First-principles data

grain-boundary diffusion of In along the (10-11)[1-210] symmetric tilt boundary of hcp Ru; RPBE (remark: the same calculation in r2SCAN missed its lab check); [1-210] diffusion activation energy, migration plus any defect formation: 3.30 eV; [10-1-2] diffusion activation energy, migration plus any defect formation: 3.99 eV; activation energy in the easiest direction minus the bulk value: -1.14 eV; activation energy in the easiest direction minus the bulk value, plus the segregation energy: -1.47 eV